{"compound": "Sr6YSc(BO3)6", "space_group": "R-3", "system": "(3-2-12) surface", "method": "r2SCAN", "surface energy σ [J/m^2]": 0.93}
{"compound": "Sc2Si", "space_group": "Cmcm", "method": "r2SCAN", "E_f [eV/atom]": -0.62}